Q: What does ωB97X-D3(BJ) give for gaseous Pd(NH2)(hfac) (name: amido(hexafluoroacetylacetonato)palladium)?
A: The vibrational zero-point energy is 2.565 eV.

Q: What does ωB97X-D3(BJ) give for gaseous ZrPh(OMe)3⁺ (doublet, rearranged, cation of: trimethoxo(phenyl)zirconium)?
A: The vibrational zero-point energy is 5.865 eV.

Q: What does ωB97X-D3(BJ) give for gaseous TeMe(OSiMe3)⁻ (doublet, anion of: methyl(trimethylsiloxo)tellurium)?
A: The vibrational zero-point energy is 4.100 eV.

Q: What does ωB97X-D3(BJ) give for gaseous Cu(nacnac)(PF3) (name: (N,N'-dimethyl-2,4-pentanediiminato)(trifluorophosphine)copper)?
A: The vibrational zero-point energy is 5.604 eV.

Task: estimate the ωB97X-D3(BJ) result for gaseous GaCl2(NiPr2)⁻ (doublet, anion of: dichloro(diisopropylamido)gallium).
Answer: vibrational zero-point energy 5.366 eV

Q: What does ωB97X-D3(BJ) give for gaseous Ge(OH)(iPr-amd)⁺ (doublet, cation of: (N,N'-diisopropylacetamidinato)(hydroxo)germanium)?
A: The vibrational zero-point energy is 7.073 eV.

Q: What does ωB97X-D3(BJ) give for gaseous CrCp(CO)2(NO)⁻ (doublet, anion of: dicarbonyl(cyclopentadienyl)(nitrosyl)chromium)?
A: The vibrational zero-point energy is 2.953 eV.

Q: What does ωB97X-D3(BJ) give for gaseous CoCp(chd) (name: (1,3-cyclohexadiene)(cyclopentadienyl)cobalt)?
A: The vibrational zero-point energy is 5.773 eV.

Task: estimate the ωB97X-D3(BJ) result for gaseous MoCl2(NCMe)2⁻ (doublet, rearranged, anion of: bis(acetonitrile)dichloromolybdenum).
Answer: vibrational zero-point energy 2.620 eV

Q: What does ωB97X-D3(BJ) give for gaseous NbCl5(NMe3)⁻ (doublet, anion of: pentachloro(trimethylamine)niobium)?
A: The vibrational zero-point energy is 3.561 eV.

Task: estimate the ωB97X-D3(BJ) result for gaseous Hf(SiCl3)(NMe2)3⁻ (doublet, anion of: tris(dimethylamido)(trichlorosilyl)hafnium).
Answer: vibrational zero-point energy 6.765 eV

Task: estimate the ωB97X-D3(BJ) result for gaseous Zr(OMe)4(OMe2)⁺ (doublet, cation of: (dimethyl ether)tetramethoxozirconium).
Answer: vibrational zero-point energy 6.722 eV

Q: What does ωB97X-D3(BJ) give for gaseous RuH(hfac)(CO)2⁻ (doublet, anion of: dicarbonyl(hexafluoroacetylacetonato)hydridoruthenium)?
A: The vibrational zero-point energy is 2.481 eV.

Q: What does ωB97X-D3(BJ) give for gaseous VCl3(NiPr2)⁺ (singlet, cation of: trichloro(diisopropylamido)vanadium) (remark: the ion is at best metastable)?
A: The vibrational zero-point energy is 5.496 eV.

Task: estimate the ωB97X-D3(BJ) result for gaseous PH2(NiPr2)⁺ (doublet, cation of: (diisopropylamino)phosphine) (remark: the ion is at best metastable).
Answer: vibrational zero-point energy 5.852 eV

Task: estimate the ωB97X-D3(BJ) result for gaseous VHEt3 (name: triethylhydridovanadium).
Answer: vibrational zero-point energy 5.377 eV

Task: estimate the ωB97X-D3(BJ) result for gaseous Hf(NiPr2)(OMe)3⁺ (doublet, cation of: (diisopropylamido)trimethoxohafnium).
Answer: vibrational zero-point energy 8.741 eV

Task: estimate the ωB97X-D3(BJ) result for gaseous LaH(NMe2)2 (name: bis(dimethylamido)hydridolanthanum).
Answer: vibrational zero-point energy 4.521 eV

Q: What does ωB97X-D3(BJ) give for gaseous GaCp3 (name: tris(cyclopentadienyl)gallium)?
A: The vibrational zero-point energy is 6.849 eV.

Task: estimate the ωB97X-D3(BJ) result for gaseous SePhCl (name: chloro(phenyl)selenium).
Answer: vibrational zero-point energy 2.536 eV

Q: What does ωB97X-D3(BJ) give for gaseous SeMe(NEt2)⁻ (doublet, in loosely held pieces, anion of: (diethylamido)(methyl)selenium)?
A: The vibrational zero-point energy is 4.687 eV.

Q: What does ωB97X-D3(BJ) give for gaseous CoCp(PF3) (name: (cyclopentadienyl)(trifluorophosphine)cobalt)?
A: The vibrational zero-point energy is 2.594 eV.

Q: What does ωB97X-D3(BJ) give for gaseous Pt(CO)2(NMe3)⁺ (doublet, cation of: dicarbonyl(trimethylamine)platinum)?
A: The vibrational zero-point energy is 3.810 eV.

Q: What does ωB97X-D3(BJ) give for gaseous LaH(OEt)2 (name: diethoxohydridolanthanum)?
A: The vibrational zero-point energy is 3.912 eV.